1. NiSe₃SnTi in P2₁/m: r²SCAN+rVV10 cell volume per atom 21 Å3/atom